Calculated properties

## gas-phase reaction GeCl3OCH3 + CH3OH → GeCl2(OCH3)2 + HCl
r2SCAN-D4//ωB97X-D3(BJ) results
reaction enthalpy at 298 K: 17.7 kJ/mol

## bimolecular gas-phase exchange CuI + BCl3 → CuCl + BCl2I
PW6B95-D3(BJ)//ωB97X-D3(BJ) results
remark: not checked against measurements
reaction enthalpy at 298 K: 73.0 kJ/mol

## bimolecular gas-phase exchange NbH3Cl2 + SiH4 → NbH4Cl + SiH3Cl
PW6B95-D3(BJ)//ωB97X-D3(BJ) results
remark: not checked against measurements
reaction enthalpy at 298 K: 126.1 kJ/mol

## gas-phase protolysis Ni(tmeda)Cl2 + HN(CH3)2 → Ni(N(CH3)2)(tmeda)Cl + HCl, tmeda: tetramethylethylenediamine
PBE0-D3(BJ)//ωB97X-D3(BJ) results
remark: the same calculation in ωB97M-V missed its lab check on transition metals' reaction enthalpies
reaction enthalpy at 298 K: 148.3 kJ/mol

## protolysis reaction TaBr5(g) + (CH3)3CNH2(g) → Ta((CH3)3CNH)Br4(g) + HBr(g)
PW6B95-D3(BJ)//ωB97X-D3(BJ) results
remark: the same calculation in ωB97M-V missed its lab check on transition metals' reaction enthalpies
reaction enthalpy at 298 K: 14.3 kJ/mol

## formation of MoF5 and GeH3F from MoF6 and GeH3 via gas-phase abstraction
r2SCAN-D4//ωB97X-D3(BJ) results
remark: the same calculation in ωB97M-V missed its lab check on transition metals' reaction enthalpies
reaction enthalpy at 298 K: -107.6 kJ/mol

## gas-phase protolysis WH(CH3O)Cp2 + CH3OH → W(CH3O)2Cp2 + H2
ωB97M-V//ωB97X-D3(BJ) results
remark: this method missed its lab check on transition metals' reaction enthalpies
reaction enthalpy at 298 K: 4.2 kJ/mol
Gibbs energy of reaction at 100 °C and 1 bar: 25.3 kJ/mol
Gibbs energy of reaction at 200 °C and 1 bar: 30.6 kJ/mol
Gibbs energy of reaction at 300 °C and 1 bar: 35.5 kJ/mol
Gibbs energy of reaction at 400 °C and 1 bar: 40.1 kJ/mol

## the gas-phase protolysis Ru(NH2)F4 + NH3 → Ru(NH2)2F3 + HF
PBE0-D3(BJ)//ωB97X-D3(BJ) results
remark: the same calculation in ωB97M-V missed its lab check on transition metals' reaction enthalpies
reaction enthalpy at 298 K: -65.6 kJ/mol

## the gas-phase reaction Hf(MeCp)2(CH3)2 + Si(OH)(NH2)3 → Hf(OSi(NH2)3)(MeCp)2(CH3) + CH4, second reactant: a molecular model of a silanol on nitride; surface modeled: silicon nitride
PW6B95-D3(BJ)//ωB97X-D3(BJ) results
remark: not checked against measurements
reaction enthalpy at 298 K: -202.7 kJ/mol

## abstraction reaction OH + Ta(N(CH3)2)5 → Ta(CH3NCH2)(N(CH3)2)4 + H2O (gas phase)
PW6B95-D3(BJ)//ωB97X-D3(BJ) results
remark: the same calculation in ωB97M-V missed its lab check on transition metals' reaction enthalpies
reaction enthalpy at 298 K: -130.3 kJ/mol

## gas-phase protolysis YCp3 + HI → YCp2I + CpH
r2SCAN-D4//ωB97X-D3(BJ) results
remark: the same calculation in ωB97M-V missed its lab check on transition metals' reaction enthalpies
reaction enthalpy at 298 K: -48.3 kJ/mol

## formation of Ir(CO)3 and SiCl4 from IrCl(CO)3 and SiCl3 via gas-phase abstraction
CCSD(T)//ωB97X-D3(BJ) results
remark: the same calculation in ωB97M-V missed its lab check on transition metals' reaction enthalpies; strong spin-orbit coupling is left out
reaction enthalpy at 298 K: -66.3 kJ/mol

## bimolecular gas-phase exchange SnH2(CH3)2 + AlH3 → SnH3(CH3) + AlH2(CH3)
r2SCAN-D4//ωB97X-D3(BJ) results
remark: not checked against measurements
reaction enthalpy at 298 K: -24.9 kJ/mol

## the gas-phase protolysis Al(C2H5)(OH)2 + H2O → Al(OH)3 + C2H6
ωB97M-V//ωB97X-D3(BJ) results
reaction enthalpy at 298 K: -138.8 kJ/mol
Gibbs energy of reaction at 100 °C and 1 bar: -134.1 kJ/mol
Gibbs energy of reaction at 200 °C and 1 bar: -133.2 kJ/mol
Gibbs energy of reaction at 300 °C and 1 bar: -132.2 kJ/mol
Gibbs energy of reaction at 400 °C and 1 bar: -131.3 kJ/mol

## formation of ZrF3 and GeH3F from ZrF4 and GeH3 via gas-phase abstraction
PW6B95-D3(BJ)//ωB97X-D3(BJ) results
remark: the same calculation in ωB97M-V missed its lab check on transition metals' reaction enthalpies
reaction enthalpy at 298 K: 116.5 kJ/mol

## gas-phase reaction Ni(CH2CHCH2)2 + HI → Ni(CH2CHCH2)I + CH3CHCH2
r2SCAN-D4//ωB97X-D3(BJ) results
remark: the same calculation in ωB97M-V missed its lab check on transition metals' reaction enthalpies
reaction enthalpy at 298 K: -29.2 kJ/mol